At the r2SCAN level, monoclinic Ti2WHfO8 (Cm, no. 8) (+1.5% uniaxial strain along [010]) shows a d_max from O to its first coordination shell of 2.297 Å and an average lateral strain of -0.401 %.
At the PBEsol level, orthorhombic NbTaO5 (Pmn21, no. 31) (-3% biaxial strain in the (001) plane) shows a d_max from O to its first coordination shell of 2.300 Å and a perpendicular strain ε⊥ along the (001) normal of 2.670 %.
At the PBE level, monoclinic ordered Ta1.5Nb0.5O5 (Pm, no. 6) (+1.5% uniaxial strain along [001]) shows a d_max from O to its first coordination shell of 2.226 Å and an average lateral strain of -0.435 %.
At the PBE level, Zr3TiO8 (Amm2) shows a d_max from O to its first coordination shell of 2.091 Å.
At the PBE level, monoclinic Zn2Mg5O7 (C2/m, no. 12) (-1.5% biaxial strain in the (100) plane) shows a d_max from O to its first coordination shell of 2.173 Å and a perpendicular strain ε⊥ along the (100) normal of 0.888 %.
According to PBEsol, monoclinic ordered Ge0.25Si0.75O2 (C2/m, no. 12) (+1% biaxial strain in the (100) plane) has a d_max from O to its first coordination shell of 1.901 Å and a perpendicular strain ε⊥ along the (100) normal of -0.941 %.
According to PBE, orthorhombic ordered Sn0.5Ge0.5O2 (Cmmm, no. 65) (-1.5% uniaxial strain along [010]) has a d_max from O to its first coordination shell of 2.074 Å and an average lateral strain of 0.129 %.
According to PBEsol, monoclinic ordered Hf0.5Ti0.5GeO4 (Pm, no. 6) (+2.4% uniaxial strain along [010]) has a d_max from O to its first coordination shell of 2.417 Å.
According to PBEsol, HfTiO4 (P21/c) (-2% uniaxial strain along [100]) has a d_max from O to its first coordination shell of 2.087 Å and an average lateral strain of 0.664 %.
At the PBE level, monoclinic ordered Ta0.25Nb0.75O2 (C2/m, no. 12) (-2% uniaxial strain along [100]) shows a d_max from O to its first coordination shell of 2.087 Å and an average lateral strain of 0.790 %.
At the PBE level, orthorhombic VTi2HfO8 (Pmmm, no. 47) (+2% uniaxial strain along [001]) shows a d_max from O to its first coordination shell of 2.114 Å and an average lateral strain of -0.252 %.
According to PBE, thortveitite-type magnesium pyroarsenate (C2/m, no. 12) (-3% biaxial strain in the (010) plane) has a d_max from O to its first coordination shell of 1.725 Å and a perpendicular strain ε⊥ along the (010) normal of 3.210 %.
At the r2SCAN+rVV10 level, orthorhombic gold dioxide (AuO2) (Fmmm, no. 69) (-1.5% biaxial strain in the (001) plane) shows a d_max from O to its first coordination shell of 1.952 Å and a perpendicular strain ε⊥ along the (001) normal of 1.510 %.
At the PBE level, monoclinic VTiO4 (P21/c, no. 14) (-1.6% uniaxial strain along [100]) shows a d_max from O to its first coordination shell of 1.984 Å and an average lateral strain of 0.551 %.
According to PBEsol, orthorhombic TiHfLaKO6 (Pmm2, no. 25) has a d_max from O to its first coordination shell of 2.126 Å.
At the PBE level, α-cadmium sulphate (+3% biaxial strain in the (001) plane) shows a d_max from O to its first coordination shell of 1.514 Å and a perpendicular strain ε⊥ along the (001) normal of -2.504 %.